Crystal, System, Functional, Remark, Result
Ge–Ge bond cleavage in the SiGe cluster model Ge(SiH₃)₂(OH)-GeH₃ by HF₂⁻ in aqueous solution, "3 further explicit waters, etchant at 1 mol/L, an alternative to the lowest path found, direct path with no adduct", PBE0-D3(BJ)/SMD//B3LYP-D4, this method missed its lab check; ωB97M-V's barriers for Ge and SiGe are far above those from measured etch rates, Gibbs energy barrier at 25 °C (largest rise from the reactants or any minimum reached first) 154.7 kJ/mol
"Si-Ge bond breaking by H2O, with assistance from HF, in the water-solvated Si(GeH₃)(OH)₂-GeH₃ cluster model of SiGe", "3 further explicit waters, etchant at 1 mol/L, an alternative to the lowest path found, associative path", ωB97M-V/C-PCM//B3LYP-D4, this method missed its lab check; ωB97M-V's barriers for Ge and SiGe are far above those from measured etch rates, Gibbs energy barrier at 25 °C (largest rise from the reactants or any minimum reached first) 97.3 kJ/mol
aqueous cleavage of the Si-B bond of SiH2(OH)-BH3⁻ (a cluster model of boron-doped silicon) by water, "3 further explicit waters, in pure water, direct path with no adduct", LC-ωPBE-D3(BJ)/SMD//B3LYP-D4, this method missed its lab check, "Gibbs energy barrier at 25 °C (largest rise from the reactants or any minimum reached first) 140.1 kJ/mol; log10 of the Eyring rate per bond in s⁻¹ (25 °C, in pure water) -11.8"
"rupture of the Si–N linkage of Si(NH₂)₃-N(SiH₃)₂, a molecular model of silicon nitride, by HF together with HCl in aqueous medium", "3 further explicit waters, etchant at 1 mol/L, its parts already together, associative path", LC-ωPBE-D3(BJ)/SMD//B3LYP-D4, "this method missed its lab check; probably overstates the barrier, as another protonated group would leave first; ωB97M-V's Si-N barriers are far below those from measured etch rates", "Gibbs energy barrier at 25 °C (largest rise from the reactants or any minimum reached first) 79.0 kJ/mol; log10 of the Eyring rate per bond in s⁻¹ (25 °C, 1 mol/L of preassociated etchant) -1.0"
aqueous cleavage of the Sn-O bond of Sn(OH)3-OSn(OH)2CH3 (a cluster model of a tin-oxo resist) by OH⁻, "3 further explicit waters, etchant at 1 mol/L, hydrolysis", r2SCAN-D4/SMD//B3LYP-D4, "this method missed its lab check; the metal has fewer neighbors than in many solids, so may react far more easily than its film; the metal may hold too few waters; ωB97M-V's barriers on metals are below measured ones; forms with a further bridge, which can be much lower, were left out", "Gibbs energy barrier at 25 °C (largest rise from the reactants or any minimum reached first) 26.7 kJ/mol; log10 of the Eyring rate per bond in s⁻¹ (25 °C, 1 mol/L of etchant) 8.1"
"reaction SiH₂(GeH₃)-GeH₃ + HF + CH3COOH (aq, Si-Ge cleavage, SiGe cluster model)", "3 further explicit waters, etchant at 1 mol/L, its parts already together, associative path", PBE0-D3(BJ)/SMD//B3LYP-D4, this method missed its lab check; ωB97M-V's barriers for Ge and SiGe are far above those from measured etch rates, "Gibbs energy barrier at 25 °C (largest rise from the reactants or any minimum reached first) 98.9 kJ/mol; log10 of the Eyring rate per bond in s⁻¹ (25 °C, 1 mol/L of preassociated etchant) -4.5"
oxidative attack of H₂O₂ together with HCl on the Si–Si bond of the silicon model cluster Si(SiH₃)F₂-SiH₃ in water, "3 further explicit waters, etchant at 1 mol/L, its parts already together, multistep oxidation", LC-ωPBE-D3(BJ)/SMD//B3LYP-D4, this method missed its lab check, "Gibbs energy barrier at 25 °C (largest rise from the reactants or any minimum reached first) 92.7 kJ/mol; log10 of the Eyring rate per bond in s⁻¹ (25 °C, 1 mol/L of preassociated etchant) -3.4"
hydrolysis of the Si-Si bond in SiH(SiH₃)₂-SiH₃ (a cluster model of silicon) in aqueous solution, "3 further explicit waters, in pure water, direct path with no adduct", ωB97M-V/SMD//B3LYP-D4, this method missed its lab check, "Gibbs energy barrier at 25 °C (largest rise from the reactants or any minimum reached first) 141.2 kJ/mol; log10 of the Eyring rate per bond in s⁻¹ (25 °C, in pure water) -12.0"
hydrolysis of the Si–O bond of SiF₃-OH in aqueous solution, "3 further explicit waters, in pure water, associative path", r2SCAN-D4/SMD//B3LYP-D4, this method missed its lab check, "Gibbs energy barrier at 25 °C (largest rise from the reactants or any minimum reached first) 16.8 kJ/mol; log10 of the Eyring rate per bond in s⁻¹ (25 °C, in pure water) 9.8"
Si–O bond scission by HF₂⁻(aq) in the As-doped oxide cluster model Si(OH)₃-OAs(OH)₂, "3 further explicit waters, etchant at 1 mol/L, associative path", LC-ωPBE-D3(BJ)/SMD//B3LYP-D4, this method missed its lab check, "Gibbs energy barrier at 25 °C (largest rise from the reactants or any minimum reached first) 53.8 kJ/mol; log10 of the Eyring rate per bond in s⁻¹ (25 °C, 1 mol/L of etchant) 3.4"
the aqueous cleavage of the Si-N bond of Si(CH3)(NH2)2-NHSiH3 (a cluster model of SiCN) by water (helped by H3PO4), "3 further explicit waters, etchant at 1 mol/L, an alternative to the lowest path found, associative path", PBE0-D3(BJ)/SMD//B3LYP-D4, this method missed its lab check; ωB97M-V's Si-N barriers are far below those from measured etch rates, Gibbs energy barrier at 25 °C (largest rise from the reactants or any minimum reached first) 50.3 kJ/mol
aqueous oxidation of the Si-As bond of Si(OH)3-AsH2 (a cluster model of arsenic-doped silicon) by peracetic acid, "3 further explicit waters, etchant at 1 mol/L, multistep oxidation", r2SCAN-D4/SMD//B3LYP-D4, "this method missed its lab check; B3LYP-D4 and ωB97M-V disagree, so the saddle may be misplaced", "Gibbs energy barrier at 25 °C (largest rise from the reactants or any minimum reached first) 39.8 kJ/mol; log10 of the Eyring rate per bond in s⁻¹ (25 °C, 1 mol/L of etchant) 5.8"
the aqueous cleavage of the Si-O bond of Si(CH3)3-OH (a cluster model of a low-k organosilicate) by HF with H3O⁺, "3 further explicit waters, etchant at 1 mol/L, its parts already together, direct path with no adduct", ωB97M-V/SMD//B3LYP-D4, this method missed its lab check, "Gibbs energy barrier at 25 °C (largest rise from the reactants or any minimum reached first) 53.4 kJ/mol; log10 of the Eyring rate per bond in s⁻¹ (25 °C, 1 mol/L of preassociated etchant) 3.4"
the aqueous cleavage of the Si-H bond of SiH(SiH3)2-H (a cluster model of silicon) by NH3, "3 further explicit waters, etchant at 1 mol/L, an alternative to the lowest path found, direct path with no adduct", DLPNO-CCSD(T)/CBS//B3LYP-D4 plus ωB97M-V/SMD solvation, this method missed its lab check, Gibbs energy barrier at 25 °C (largest rise from the reactants or any minimum reached first) 179.9 kJ/mol
the aqueous cleavage of the B-N bond of B(OH)2-NHBH2 (a cluster model of boron nitride) by acid hydrolysis with H3O⁺, "3 further explicit waters, etchant at 1 mol/L, associative path", DLPNO-CCSD(T)/CBS//B3LYP-D4 plus ωB97M-V/SMD solvation, "this method missed its lab check; probably too high, as the hydronium must stay beside the bond", "Gibbs energy barrier at 25 °C (largest rise from the reactants or any minimum reached first) 106.5 kJ/mol; log10 of the Eyring rate per bond in s⁻¹ (25 °C, 1 mol/L of etchant) -5.9"
Si–Si scission by 2 HF(aq) in Si(SiH₃)F₂-SiH₃ (Si cluster model), "3 further explicit waters, etchant at 1 mol/L, its parts already together, associative path", r2SCAN-D4/SMD//B3LYP-D4, this method missed its lab check, "Gibbs energy barrier at 25 °C (largest rise from the reactants or any minimum reached first) 83.2 kJ/mol; log10 of the Eyring rate per bond in s⁻¹ (25 °C, 1 mol/L of preassociated etchant) -1.8"
oxidative attack of H₂O₂ together with HCl on the Si–Si bond of the silicon model cluster SiH₂(SiH₃)-SiH₃ in water, "3 further explicit waters, etchant at 1 mol/L, its parts already together, one-step oxidation", PBE0-D3(BJ)/SMD//B3LYP-D4, this method missed its lab check, "Gibbs energy barrier at 25 °C (largest rise from the reactants or any minimum reached first) 126.0 kJ/mol; log10 of the Eyring rate per bond in s⁻¹ (25 °C, 1 mol/L of preassociated etchant) -9.3"
the aqueous cleavage of the Si-O bond of Si(OH)3-OSi(OH)3 (a cluster model of SiO2) by H3PO4 with H3O⁺, "3 further explicit waters, etchant at 1 mol/L, its parts already together, an alternative to the lowest path found, associative path", PBE0-D3(BJ)/SMD//B3LYP-D4, this method missed its lab check, Gibbs energy barrier at 25 °C (largest rise from the reactants or any minimum reached first) 65.6 kJ/mol
the aqueous oxidation of the Si-Si bond of Si(OH)3-SiH2BH3⁻ (a cluster model of boron-doped silicon) by H2O2, "3 further explicit waters, etchant at 1 mol/L, an alternative to the lowest path found, one-step oxidation", LC-ωPBE-D3(BJ)/SMD//B3LYP-D4, this method missed its lab check, Gibbs energy barrier at 25 °C (largest rise from the reactants or any minimum reached first) 153.1 kJ/mol
"Ge-H bond breaking in GeH₃-H (etchant: HF, solvent: water)", "3 further explicit waters, etchant at 1 mol/L, an alternative to the lowest path found, associative path", LC-ωPBE-D3(BJ)/SMD//B3LYP-D4, this method missed its lab check; ωB97M-V's barriers for Ge and SiGe are far above those from measured etch rates, Gibbs energy barrier at 25 °C (largest rise from the reactants or any minimum reached first) 146.1 kJ/mol
wet-etch step in which liquid water breaks the Si-C bond of Si(OH)₃-CH₂SiH₃ (cluster model for SiC or SiCO), "no further explicit waters, etchant at 1 mol/L, an alternative to the lowest path found, dissociative path", r2SCAN-D4/SMD//B3LYP-D4, this method missed its lab check, Gibbs energy barrier at 25 °C (largest rise from the reactants or any minimum reached first) 191.5 kJ/mol
reaction of the HF₂⁻ anion with Si(OSiH₃)F₂–OSiH₃ (model compound for SiO₂) that cleaves the Si–O linkage in water, "3 further explicit waters, etchant at 1 mol/L, an alternative to the lowest path found, associative path", LC-ωPBE-D3(BJ)/SMD//B3LYP-D4, this method missed its lab check, Gibbs energy barrier at 25 °C (largest rise from the reactants or any minimum reached first) 35.5 kJ/mol
aqueous cleavage of the Si-Si bond of SiH(OSiH3)2-SiH3 (a cluster model of silicon's native oxide) by water, "3 further explicit waters, in pure water, associative path", PBE0-D3(BJ)/SMD//B3LYP-D4, this method missed its lab check, "Gibbs energy barrier at 25 °C (largest rise from the reactants or any minimum reached first) 98.1 kJ/mol; log10 of the Eyring rate per bond in s⁻¹ (25 °C, in pure water) -4.4"
"aqueous cleavage of the Si-O bond of SiH-O at a corner of the cage Si4O6, whose other corners bear H (a cluster model of hydrogen silsesquioxane) by water", "3 further explicit waters, in pure water, an alternative to the lowest path found, associative path", ωB97M-V/C-PCM//B3LYP-D4, "this method missed its lab check; rough, as a constrained structure stands in for a saddle", Gibbs energy barrier at 25 °C (largest rise from the reactants or any minimum reached first) 75.5 kJ/mol